Calculations on trigonal Cd2BaP2 (P-3m1) with DFT (r2SCAN) yield a shear modulus μ of 35 GPa and a tensile modulus of 86 GPa. With DFT (r2SCAN), we obtain for ilmenite-type MgGeO3 (R-3) a shear modulus μ of 108 GPa and a tensile modulus of 271 GPa. Calculations on orthorhombic Ni3Dy4Ge (Pmm2) with r2SCAN+rVV10 yield a shear modulus μ of 24 GPa and a tensile modulus of 66 GPa. Calculations on tetragonal Rh2Ti2La (I4/mmm) with DFT (r2SCAN) yield a shear modulus μ of 26 GPa and a tensile modulus of 74 GPa. Calculations on ScRhSi (Pnma) with DFT (r2SCAN) yield a shear modulus μ of 82 GPa and a tensile modulus of 210 GPa. Calculations on tetragonal Ni2PrGeP (P4/nmm) with DFT (r2SCAN) yield a shear modulus μ of 62 GPa and a tensile modulus of 160 GPa. With r2SCAN+U, we obtain for Y2MoO6 (C2/c) a shear modulus μ of 57 GPa and a tensile modulus of 149 GPa. Calculations on cubic CuRhZr2 (Fm-3m) with DFT (r2SCAN) yield a shear modulus μ of 30 GPa and a tensile modulus of 84 GPa.